## Al5Se8 (space group F-43m), (001) surface plane, 10.4 Å film
TM results
DOS near E_F (about ±0.2 eV): 0.282 states/eV per atom

## Ni2Zr2Ge3 (space group Cmcm), (110) surface plane, 7.6 Å film
r²SCAN results
DOS near E_F (about ±0.2 eV): 0.634 states/eV per atom

## Sc5Co4Ga (space group P4/mmm)
GGA-PBEsol results
DOS near E_F (about ±0.2 eV): 0.508 states/eV per atom
spin polarization P close to the Fermi level: 26.01 %
G_VRH: 54.77 GPa
Hill-averaged Young's modulus: 141.7 GPa
C11: 183.2 GPa
C12: 74.93 GPa

## CoCu2Al3 (space group P3m1), (11-20) surface, 5.4 Å film
r²SCAN results
DOS near E_F (about ±0.2 eV): 0.384 states/eV per atom
spin polarization P close to the Fermi level: -9.75 %
largest single-site spin moment (m_max): 1.740 μ_B

## TiVFeCo (space group F-43m), (110) surface plane, 4.1 Å film
BEEF-vdW results
DOS near E_F (about ±0.2 eV): 1.215 states/eV per atom
largest single-site spin moment (m_max): 0.000 μ_B

## Au4Al (space group I4/m), (101) surface plane, 11.6 Å film
r²SCAN results
DOS near E_F (about ±0.2 eV): 0.290 states/eV per atom

## RhNiCuZn (space group F-43m), (110) surface plane, 4.1 Å film
HSE results
DOS near E_F (about ±0.2 eV): 0.296 states/eV per atom
spin polarization P close to the Fermi level: -3.17 %
largest single-site spin moment (m_max): 0.998 μ_B

## CeRuAsO (space group P4/nmm)
MS-B86bl results
DOS near E_F (about ±0.2 eV): 0.768 states/eV per atom
spin polarization P close to the Fermi level: 68.27 %
largest single-site spin moment (m_max): 0.610 μ_B